Simulation summary

According to r2SCAN+rVV10, polar orthorhombic (Pca21) HfO2 with Al on 6.25% of the cation sites and F on 3.12% of the anion sites (stress-free, one quasi-random Hf30Al2O62F2 cell, uniform polarization reversal with the polar and spacer layers swapping roles) has a mean anion shift relative to the cation sublattice of 0.498 Å and an effective charge of an anion over its travel of -1.90 e. According to r2SCAN+rVV10, polar orthorhombic (Pca21) Hf0.5Zr0.5O2 with Mg on 3.12% of the cation sites and compensating vacancies on 1.56% of the O sites ((111) film at 0% biaxial strain, one quasi-random Zr16Hf15MgO63 cell, uniform polarization reversal with oxygen crossing the cation planes, through Pbcm) has a mean anion shift relative to the cation sublattice of 0.703 Å and an effective charge of an anion over its travel of -2.01 e. At the r2SCAN+rVV10 level, polar orthorhombic (Pca21) Hf0.5Zr0.5O2 with Ca on 3.12% of the cation sites and compensating vacancies on 1.56% of the O sites ((001) film at -3% biaxial strain, one quasi-random Zr16Hf15CaO63 cell, uniform polarization reversal with the polar and spacer layers swapping roles) shows a mean anion shift relative to the cation sublattice of 0.576 Å and an effective charge of an anion over its travel of -2.07 e. At the r2SCAN+rVV10 level, polar o-ZrO2 with 6.25% of the cations replaced by Gd and 1.56% of the O sites left vacant as compensation (stress-free, single Zr30Gd2O63 special quasirandom structure, collective polarization reversal through the Pbcm intermediate with oxygen crossing the cation planes) shows a mean anion shift relative to the cation sublattice of 0.735 Å and an effective charge of an anion over its travel of -2.01 e. At the r2SCAN+rVV10 level, polar o-Hf0.5Zr0.5O2 with 6.25% of the cations replaced by Y and 1.56% of the O sites left vacant as compensation (Hf15Zr15Y2O63 SQS (one configuration), (111) film strained biaxially by -3%, collective polarization reversal with role reversal of polar and spacer layers) shows a mean anion shift relative to the cation sublattice of 0.563 Å and an effective charge of an anion over its travel of -1.97 e. According to r2SCAN+rVV10, polar orthorhombic (Pca21) ZrO2 with Gd on 6.25% of the cation sites and F on 3.12% of the anion sites (stress-free, one quasi-random Zr30Gd2O62F2 cell, uniform polarization reversal through the tetragonal structure) has a mean anion shift relative to the cation sublattice of 0.559 Å and an effective charge of an anion over its travel of -1.90 e. At the r2SCAN+rVV10 level, polar o-HfO2 co-doped on the cation sublattice with La (12.5%) and Mo (6.25%) (stress-free, single Hf26La4Mo2O64 special quasirandom structure, collective polarization reversal through the Pbcm intermediate with oxygen crossing the cation planes) shows a mean anion shift relative to the cation sublattice of 0.794 Å and an effective charge of an anion over its travel of -2.04 e. At the r2SCAN+rVV10 level, polar o-HfO2 co-doped on the cation sublattice with Y (6.25%) and Ta (6.25%) (stress-free, single Hf28Y2Ta2O64 special quasirandom structure, collective polarization reversal through the Pbcm intermediate with oxygen crossing the cation planes) shows a mean anion shift relative to the cation sublattice of 0.693 Å and an effective charge of an anion over its travel of -2.04 e. According to r2SCAN+rVV10, polar orthorhombic Hf0.5Zr0.5O2 whose cation sites are 3.12% La and 3.12% Sc, with 1.56% of the O sites vacant to compensate (unstressed, a single quasi-random Hf15Zr15LaScO63 supercell, uniform P reversal in which polar and spacer layers trade places) has a mean anion shift relative to the cation sublattice of 0.529 Å and an effective charge of an anion over its travel of -1.95 e. At the r2SCAN+rVV10 level, polar orthorhombic Hf0.5Zr0.5O2 whose cation sites are 6.25% Gd and 3.12% Ce, with 1.56% of the O sites vacant to compensate (unstressed, a single quasi-random Zr15Hf14Gd2CeO63 supercell, uniform P reversal in which polar and spacer layers trade places) shows a mean anion shift relative to the cation sublattice of 0.509 Å and an effective charge of an anion over its travel of -1.95 e. At the r2SCAN+rVV10 level, polar orthorhombic (Pca21) HfO2 with V on 12.5% of the cation sites and compensating vacancies on 3.12% of the cation sites (stress-free, one quasi-random Hf27V4O64 cell, uniform polarization reversal through the tetragonal structure) (remark: the tetragonal structure is distorted) shows a mean anion shift relative to the cation sublattice of 0.441 Å and an effective charge of an anion over its travel of -1.87 e. At the r2SCAN+rVV10 level, wurtzite GaN with La on 16.7% of the cation sites ((0001) film at +3% biaxial strain, one quasi-random Ga40La8N48 cell, uniform polarization reversal through the layered hexagonal structure) shows a mean anion shift relative to the cation sublattice of 1.160 Å and an effective charge of an anion over its travel of -3.08 e. According to r2SCAN+rVV10, polar orthorhombic ZrO2 whose cation sites are 6.25% Al and 3.12% Ce, with 1.56% of the O sites vacant to compensate (unstressed, a single quasi-random Zr29Al2CeO63 supercell, uniform P reversal in which polar and spacer layers trade places) has a mean anion shift relative to the cation sublattice of 0.487 Å and an effective charge of an anion over its travel of -1.97 e. At the r2SCAN+rVV10 level, polar o-HfO2 with 3.12% of the cations replaced by Ca and 1.56% of the O sites left vacant as compensation (Hf31CaO63 SQS (one configuration), (001) film strained biaxially by +1%, collective polarization reversal with role reversal of polar and spacer layers) shows a mean anion shift relative to the cation sublattice of 0.529 Å and an effective charge of an anion over its travel of -1.91 e. At the r2SCAN+rVV10 level, Al0.83Sc0.17N (wurtzite), In content 12.5% of cation sites (zero pressure, single Al34Sc8In6N48 SQS realization, uniform (no nucleation or domain walls) switching through the layered hexagonal structure) shows a mean anion shift relative to the cation sublattice of 1.171 Å and an effective charge of an anion over its travel of -2.98 e. At the r2SCAN+rVV10 level, titanium-doped Hf0.5Zr0.5O2 in the polar Pca2_1 phase, Ti on 18.8% of cation sites (unstressed, a single quasi-random Hf13Zr13Ti6O64 supercell, uniform P reversal in which polar and spacer layers trade places) shows a mean anion shift relative to the cation sublattice of 0.493 Å and an effective charge of an anion over its travel of -1.95 e. At the r2SCAN+rVV10 level, polar o-ZrO2 with 6.25% of the cations replaced by Y and 1.56% of the O sites left vacant as compensation (Zr30Y2O63 SQS (one configuration), (111) film strained biaxially by -3%, collective polarization reversal with role reversal of polar and spacer layers) shows a mean anion shift relative to the cation sublattice of 0.562 Å and an effective charge of an anion over its travel of -1.98 e. According to r2SCAN+rVV10, polar o-Hf0.5Zr0.5O2 with 6.25% of the cations replaced by Mg and 3.12% of the O sites left vacant as compensation (0 GPa, one Hf15Zr15Mg2O62 quasirandom supercell, spatially uniform +P to −P switching, tetragonal pathway) (remark: the tetragonal structure is distorted) has a mean anion shift relative to the cation sublattice of 0.497 Å and an effective charge of an anion over its travel of -1.97 e. At the r2SCAN+rVV10 level, polar orthorhombic Hf0.5Zr0.5O2 whose cation sites are 6.25% Y and 3.12% Ge, with 1.56% of the O sites vacant to compensate (stress-free, single Zr15Hf14Y2GeO63 special quasirandom structure, collective polarization reversal through the Pbcm intermediate with oxygen crossing the cation planes) shows a mean anion shift relative to the cation sublattice of 0.740 Å and an effective charge of an anion over its travel of -2.02 e. According to r2SCAN+rVV10, polar o-Hf0.5Zr0.5O2 with 6.25% of the cations replaced by Sc and 1.56% of the O sites left vacant as compensation (Hf15Zr15Sc2O63 SQS (one configuration), (001) film strained biaxially by +3%, collective polarization reversal with role reversal of polar and spacer layers) has a mean anion shift relative to the cation sublattice of 0.459 Å and an effective charge of an anion over its travel of -1.82 e. According to r2SCAN+rVV10, polar o-HfO2 with 3.12% of the cations replaced by Ba and 1.56% of the O sites left vacant as compensation ((001) epitaxial film, biaxial strain of +2%, alloy modelled by one Hf31BaO63 SQS, spatially uniform switching by oxygen transit through the metal planes, via Pbcm) has a mean anion shift relative to the cation sublattice of 0.709 Å and an effective charge of an anion over its travel of -2.11 e. According to r2SCAN+rVV10, polar orthorhombic Hf0.5Zr0.5O2 whose cation sites are 3.12% Y and 3.12% Sc, with 1.56% of the O sites vacant to compensate (0 GPa, one Hf15Zr15YScO63 quasirandom supercell, spatially uniform +P to −P switching, tetragonal pathway) has a mean anion shift relative to the cation sublattice of 0.542 Å and an effective charge of an anion over its travel of -1.96 e. According to r2SCAN+rVV10, Al0.75Sc0.25N (wurtzite), La content 8.33% of cation sites (ε = 0% (biaxial), (0001) film, Al32Sc12La4N48 SQS supercell, collective wurtzite-to-wurtzite inversion via the layered-hexagonal geometry) has a mean anion shift relative to the cation sublattice of 1.106 Å and an effective charge of an anion over its travel of -2.98 e. At the r2SCAN+rVV10 level, polar orthorhombic (Pca21) HfO2 ((101) film at -1% biaxial strain, uniform polarization reversal through the tetragonal structure) shows a mean anion shift relative to the cation sublattice of 0.586 Å and an effective charge of an anion over its travel of -1.95 e. According to r2SCAN+rVV10, tellurium-doped ZrO2 in the polar Pca2_1 phase, Te on 3.12% of cation sites (unstressed, a single quasi-random Zr31TeO64 supercell, uniform P reversal in which polar and spacer layers trade places) has a mean anion shift relative to the cation sublattice of 0.569 Å and an effective charge of an anion over its travel of -1.93 e. At the r2SCAN+rVV10 level, polar orthorhombic HfO2 whose cation sites are 3.12% Al and 3.12% Sc, with 1.56% of the O sites vacant to compensate (unstressed, a single quasi-random Hf30AlScO63 supercell, uniform P reversal in which polar and spacer layers trade places) shows a mean anion shift relative to the cation sublattice of 0.540 Å and an effective charge of an anion over its travel of -1.94 e. At the r2SCAN+rVV10 level, polar orthorhombic ZrO2 (space group Pca2_1) with 6.25% of the cations replaced by Sc and 3.12% of the anions replaced by F (unstressed, a single quasi-random Zr30Sc2O62F2 supercell, uniform P reversal in which polar and spacer layers trade places) shows a mean anion shift relative to the cation sublattice of 0.564 Å and an effective charge of an anion over its travel of -1.93 e. At the r2SCAN+rVV10 level, polar orthorhombic ZrO2 (space group Pca2_1) with 6.25% of the cations replaced by Al and 3.12% of the anions replaced by F (unstressed, a single quasi-random Zr30Al2O62F2 supercell, uniform P reversal in which polar and spacer layers trade places) shows a mean anion shift relative to the cation sublattice of 0.477 Å and an effective charge of an anion over its travel of -1.92 e. According to r2SCAN+rVV10, polar o-ZrO2 with 3.12% of the cations replaced by Ca and 1.56% of the O sites left vacant as compensation (-1% biaxially strained (001) film, disorder represented by a single Zr31CaO63 SQS, concerted polarization flip along the tetragonal pathway) has a mean anion shift relative to the cation sublattice of 0.545 Å and an effective charge of an anion over its travel of -2.02 e. According to r2SCAN+rVV10, polar orthorhombic (Pca21) ZrO2 with Sr on 3.12% of the cation sites and compensating vacancies on 1.56% of the O sites ((001) film at -1% biaxial strain, one quasi-random Zr31SrO63 cell, uniform polarization reversal through the tetragonal structure) has a mean anion shift relative to the cation sublattice of 0.541 Å and an effective charge of an anion over its travel of -2.02 e. At the r2SCAN+rVV10 level, wurtzite AlN with La on 8.33% of the cation sites ((0001) film at -3% biaxial strain, one quasi-random Al44La4N48 cell, uniform polarization reversal through the layered hexagonal structure) shows a mean anion shift relative to the cation sublattice of 1.302 Å and an effective charge of an anion over its travel of -2.90 e. According to r2SCAN+rVV10, wurtzite GaN with Mg on 8.33% of the cation sites and Si on 8.33% of the cation sites (stress-free, one quasi-random Ga40Mg4Si4N48 cell, uniform polarization reversal through the layered hexagonal structure) has a mean anion shift relative to the cation sublattice of 1.268 Å and an effective charge of an anion over its travel of -2.98 e.